Computed values

r2SCAN ΔSCF on r2SCAN+rVV10 geometries gives a surface Ni atom (bonded to 6 Al and 3 Ni, and to S of the adsorbate; 0.2 Å below the adsorbate-free surface's top heavy atom) beside reacted SOCl2 (split into OS (on Al and Ni) and 2 × Cl (on Al and Ni)) on bare NiAl(110) (coverage 1.08 per nm²) (remark: its lab check passed, but had no case like this; other products may be lower) an EB(Ni 2p3/2) (EF = 0, calibrated to one experimental line) of 852.95 eV, an EB(Ni 2p3/2) − EB(substrate Ni 2p3/2) of 0.07 eV, an initial-state component of the Ni 2p3/2 binding energy shift with respect to the substrate line of 0.12 eV and a relaxation contribution to the Ni 2p3/2 chemical shift with respect to the substrate peak of -0.05 eV.